Q: What does r2SCAN meta-GGA give for the (10-10) surface plane of hexagonal ZrNiGa in P-62m, hexagonal (11.8 Å film)?
A: The DOS near EF (about ±0.2 eV) is 0.604 states/eV per atom.

Q: What does MACE-MPA-0 (machine-learned potential) give for neutral Pd_Fe in tetragonal Fe4RhPd4 in I4/mmm, tetragonal (27-atom cell, from the pure elements)?
A: The energy of formation is -0.2 eV.

Q: What does r2SCAN meta-GGA give for neutral v_Sb in orthorhombic Al4As3Sb in Amm2, orthorhombic (48-atom cell)?
A: The average outward movement of the atoms coordinating the defect site is -0.396 Å and the maximum atomic displacement in the host lattice is 0.526 Å.

Task: estimate the BLYP result for Au3Cu8 in C2/m.
Answer: DOS near EF (about ±0.4 eV) 0.281 states/eV per atom